r2SCAN+rVV10 gives C₁₀H₁₂FeN₆O₂PdS₄ (#2) a F_vib including zero-point energy at 50 K of 174 meV per atom, a F_vib including zero-point energy at 100 K of 172 meV per atom, a F_vib including zero-point energy at 200 K of 163 meV per atom, a F_vib including zero-point energy at 298 K of 149 meV per atom, a F_vib including zero-point energy at 600 K of 81 meV per atom and a F_vib including zero-point energy at 1000 K of -50 meV per atom. r2SCAN gives RuSbO₄ (#109) (at a temperature of 300 K) a phonon thermal conductivity along the a axis of 36 W/(m·K), a lattice contribution to the b-axis thermal conductivity of 36 W/(m·K) and a κ_lat (c axis) of 53 W/(m·K). HSE06 predicts that SrCaMnGaO₅ (#5) has a high-frequency dielectric constant of 3.93, a refractive index n of 1.98, a refractive index anisotropy (Δn) of 0.102, a reflectance R (hν < E_g) of 0.109 and an electronic polarizability of 13.6 Å³ per formula unit. r2SCAN+U and HSE06 predicts that Ga₂V₃O₈ (#15) has a strongest infrared line wavenumber of 471 1/cm, an intensity of the strongest infrared line of 1678 km/mol, a total infrared absorption intensity of 12605 km/mol and an ω_LO,max of 805 1/cm. r2SCAN predicts that Cu₈O₇ (#8) (at a temperature of 300 K) has a third-order force as a percentage of the second-order force for classical thermal displacements of 20, a four-phonon share of heat-carrying phonon scattering in per cent of 13 and a percentage of κ_lat carried by phonon coherences of 4. r2SCAN gives Ba₂InIrO₆ (#12) a calculated E_g^dir of 0.18 eV and a calculated SOC-corrected band gap of 0.00 eV. r2SCAN+U and HSE06 predicts that chromium potassium sulfate (KCr(SO₄)₂) (#147) has an ω_LO,max of 1287 1/cm. r2SCAN predicts that AgCrHfS4 (Imma) (remark: without LO-TO splitting) has a top zone-centre optical mode of 381 1/cm.